formula; symmetry; case; functional; remark; result; experimental value
A-type yttrium oxide; -; -3.6% uniaxial strain along [1-100], other dimensions held; HSE06+BSE; -; refractive index at 589 nm including excitonic effects 2.165; unstrained Y2O3 (Ia-3): refractive index = 1.92 (at 589 nm)
Sc3Hf2TaRu6; Cmmm, #65; -; SevenNet-l3i5 (machine-learned potential); -; "shear modulus (VRH average) 54.24 GPa; isotropic Young's modulus in the Voigt–Reuss–Hill (VRH) scheme 148.7 GPa; isotropic Poisson ratio (VRH) 0.370; longitudinal wave velocity of the polycrystalline aggregate 4.955 km s⁻¹; transverse sound velocity v_t of the polycrystalline aggregate 2.248 km s⁻¹; θ_D from the mean sound velocity 296.4 K"; -
LiLa2AgO2Se2; P-4m2; -; r2SCAN+D4; -; electron effective mass m* 0.33 m_0; -
AlAsO4 (aluminum arsenate); C222_1, #20; -3% biaxial strain in the (001) plane; HSE06; -; "lattice constant a 7.088 Å; cell length b 7.095 Å; c 7.273 Å; theoretical density 3.013 g/cm³; mean nearest-neighbour (NN) spacing 1.687 Å; minimum first-shell coordination distance d_min of O 1.675 Å"; unstrained AlAsO4 (alarsite, P3121): density = 3.32 g/cm³
CrNi3; Pmmm; +0.5% biaxial strain in the (001) plane; optB86b-vdW; doubtful: the cells may be in different spin or electronic states, so their differences needn't come from the stated change; mean density of states in a window of roughly ±0.2 eV centred on E_F 1.334 states/eV per atom; -
UNi2B2C; I4/mmm, #139; -; BEEF-vdW; -; "mean density of states in a window of roughly ±0.4 eV centred on E_F 0.940 states/eV per atom; maximum site-projected spin moment 1.496 μB"; -
Mn5CoNi; R3m, #160; -2% biaxial strain in the (0001) plane; HSE06; -; calculated energy band gap 0.00 eV; -
ordered In0.75Ga0.25Te0.25Se0.5S0.25; P2/m, #10; +0.75% shear strain between [100] and [010]; MACE-MPA-0+D3(BJ) (machine-learned potential); -; "ΔE vs. the undeformed cell 0.093 meV/atom; shear stress τ 0.145 GPa"; -
Co6IrPt; P4/mmm, #123; -; PBEsol; -; net spin moment 1.24 μ_B/atom; -
Hf2WV2Se10; P-3m1, #164; -; HSE06; -; net spin moment 0.13 μ_B/atom; -
Ga4AlInN6; Cmmm, #65; -1.6% uniaxial strain along [001]; PET-OMat-S (machine-learned potential); -; mean atomic volume 10.1 Å³/atom; -
ordered ZnS0.5Se0.5; R3m, #160; at 1.5 GPa; Stillinger-Weber (force field); -; mean atomic volume 21.1 Å³/atom; -
NbMn2Te6; C2/m; on the lattice of NbTi2Te6; rVV10; -; net spin moment 0.49 μ_B/atom; -
Pb2AgCuS2F2; P-4m2, #115; -; PBEsol; -; optical extinction coefficient at a wavelength of 193 nm 2.001; -
Sr2Ca2SiGe; Imma; -1.5% biaxial strain in the (001) plane; CHGNet 0.3.0+D3(BJ) (machine-learned potential); doubtful: it relaxed to a cell whose proportions differ from the given one's by over 8%; mean atomic volume 29.9 Å³/atom; -
Pd3Se2; R32; -; PBEsol; -; compression modulus 108 GPa; -
Zr4C2AsSe; P-6m2, #187; on the lattice of Ti4C2AsSe; GAM; -; mean density of states in a window of roughly ±0.2 eV centred on E_F 0.338 states/eV per atom; -
ReMo2PtTe8; P2/m, #10; -; rev-vdW-DF2; -; "theoretical density 8.665 g/cm³; mean nearest-neighbour (NN) spacing 2.719 Å; lattice constant a 6.701 Å; cell length b 3.690 Å; c 12.36 Å; cell angle beta (conventional cell) 91.57 degrees"; -
Sc6Cu2ZnAg3; I4mm, #107; -; SevenNet-l3i5 (machine-learned potential); -; E_f -0.29 eV per atom; -
CuAl2PSe2; I-4m2; -; PBEsol; -; E_f -0.59 eV per atom; -
Ta3W3Ti2; Immm, #71; -; SG4; -; mean density of states in a window of roughly ±0.2 eV centred on E_F 1.079 states/eV per atom; -
Hf3CdHg2Ga6; C2/m, #12; -; BLYP; -; mean density of states in a window of roughly ±0.4 eV centred on E_F 0.335 states/eV per atom; -
Y2TaCo2; Immm, #71; -; PBEsol; -; mean density of states in a window of roughly ±0.2 eV centred on E_F 0.924 states/eV per atom; -
Cu3NbTe4; I-42m, #121; -; PET-OMAD-S (machine-learned potential); -; "shear modulus (VRH average) 10.91 GPa; isotropic Young's modulus in the Voigt–Reuss–Hill (VRH) scheme 30.91 GPa; C11 71.46 GPa; C12 56.95 GPa; C13 56.03 GPa; C33 71.85 GPa"; -